Simulation summary

Sc5MgO8 (R-3m) / r2SCAN / net magnetization 0.00 μ_B/atom
Nb2Ti2C3Cl2 (R-3m) / vdW-DF3-opt2 / net magnetization 0.00 μ_B/atom
MoHg2O4 (P2/c) / r²SCAN+rVV10 / net magnetization 0.00 μ_B/atom
IrTc6Li (P-6m2) / r2SCAN / net magnetization 0.00 μ_B/atom